Calculated properties

When an O atom (bonded to C) of gaseous formaldehyde (HCHO) (isolated, in vacuum) is calculated with CCSD(T) with a fixed core hole on r2SCAN+rVV10 geometries, the O 1s CLS relative to O coordinated to 2 H in an isolated H2O molecule is -0.37 eV.